DFT results

| Compound | Symmetry | System | Functional | Remark | Result |
|---|---|---|---|---|---|
| wurtzite ZnTe | No. 186 | - | GGA-PBE | - | lowest optical phonon frequency at Γ (imaginary shown as negative) 43.10 cm⁻¹ |
| trigonal Mg2STe | No. 156 | - | PET-OMat-S (machine-learned potential) | - | lowest optical phonon frequency at Γ (imaginary shown as negative) 59.42 cm⁻¹ |
| hexagonal MoZrSe4 | No. 187 | -1% (0001) biaxial strain | GFN1-xTB (tight binding) | doubtful: it relaxed to a cell whose proportions differ from the given one's by over 8% | lowest optical phonon frequency at Γ (imaginary shown as negative) 14.14 cm⁻¹ |
| tetragonal YLi2B2C | No. 139 | - | PET-OMat-S (machine-learned potential) | - | lowest optical phonon frequency at Γ (imaginary shown as negative) 110.0 cm⁻¹ |
| Ge2Sc2Te5 | P-3m1 | +2.4% biaxial strain in the (0001) plane | rVV10 | - | lowest optical phonon frequency at Γ (imaginary shown as negative) -56.42 cm⁻¹ |
| rhombohedral AgCuCl2 | No. 160 | - | GFN1-xTB (tight binding) | - | lowest optical phonon frequency at Γ (imaginary shown as negative) 40.76 cm⁻¹ |
| tetragonal Ca2ZrTiO6 | No. 123 | - | MACE-MPA-0 (machine-learned potential) | - | lowest optical phonon frequency at Γ (imaginary shown as negative) -232.1 cm⁻¹ |
| trigonal Y2Sc3GaN6 | No. 156 | - | SevenNet-l3i5 (machine-learned potential) | - | lowest optical phonon frequency at Γ (imaginary shown as negative) 75.25 cm⁻¹ |
| trigonal SrCd2As2 | No. 164 | -1.2% (0001) biaxial strain | GGA-PBEsol | - | lowest optical phonon frequency at Γ (imaginary shown as negative) 61.77 cm⁻¹ |
| SrMg2P2 | P-3m1 | on the lattice of SrMg2As2 | GGA-PBE | - | lowest optical phonon frequency at Γ (imaginary shown as negative) 101.8 cm⁻¹; ε∞ (isotropic average) 7.852 |
| hexagonal AuCo2Sn | No. 187 | - | SevenNet-l3i5 (machine-learned potential) | - | lowest optical phonon frequency at Γ (imaginary shown as negative) 89.83 cm⁻¹ |
| rhombohedral Zn5SSe2Te2 | No. 160 | - | Stillinger-Weber (force field) | - | lowest optical phonon frequency at Γ (imaginary shown as negative) 41.61 cm⁻¹ |
| tetragonal Cs2SnCdCl6 | No. 123 | same cell size and shape as Cs2SnGeCl6 | MACE-MPA-0 (machine-learned potential) | - | lowest optical phonon frequency at Γ (imaginary shown as negative) 31.28 cm⁻¹ |
| trigonal WSSe | No. 164 | +1.5% uniaxial deformation along [11-20], cell otherwise fixed | PBE+D3(BJ) | - | lowest optical phonon frequency at Γ (imaginary shown as negative) 26.53 cm⁻¹; ε∞ (isotropic average) 12.39; direction-averaged n(0) 3.521 |
| SnS | - | ultrathin sheet, uniaxial strain εxx = +3.2%, x ∥ shortest lattice vector | GGA-PBEsol | - | lowest optical phonon frequency at Γ (imaginary shown as negative) -59.79 cm⁻¹ |
| trigonal Sc2GaN3 | No. 164 | P = 3 GPa | SevenNet-l3i5 (machine-learned potential) | - | lowest optical phonon frequency at Γ (imaginary shown as negative) 83.51 cm⁻¹ |
| rhombohedral SnSi7 | No. 146 | - | PET-OMat-S (machine-learned potential) | - | lowest optical phonon frequency at Γ (imaginary shown as negative) 83.58 cm⁻¹ |
| tetragonal TiVO4 | No. 119 | - | SevenNet-l3i5 (machine-learned potential) | - | lowest optical phonon frequency at Γ (imaginary shown as negative) 20.00 cm⁻¹ |
| In3Ga4As3Sb4 | R3m | - | MACE-MPA-0+D3(BJ) (machine-learned potential) | - | lowest optical phonon frequency at Γ (imaginary shown as negative) 21.76 cm⁻¹ |
| orthorhombic K2PdAs2 | No. 63 | - | r²SCAN | - | lowest optical phonon frequency at Γ (imaginary shown as negative) 44.43 cm⁻¹ |
| rhombohedral Mn2PCl | No. 166 | - | PET-OMat-S (machine-learned potential) | doubtful: it relaxed to a cell whose proportions differ from the given one's by over 8% | lowest optical phonon frequency at Γ (imaginary shown as negative) -64.19 cm⁻¹ |
| orthorhombic Rb2YTe2F | No. 65 | - | PET-MAD-S 1.6 (machine-learned potential) | - | lowest optical phonon frequency at Γ (imaginary shown as negative) -180.6 cm⁻¹ |
| dhcp Al | - | +1% (0001) biaxial strain | CHGNet 0.3.0 (machine-learned potential) | - | lowest optical phonon frequency at Γ (imaginary shown as negative) 37.82 cm⁻¹ |
| rhombohedral InAlPAs | No. 160 | strained +2.25% in shear between [1-100] and [0001] | MACE-MPA-0 (machine-learned potential) | - | lowest optical phonon frequency at Γ (imaginary shown as negative) 78.10 cm⁻¹ |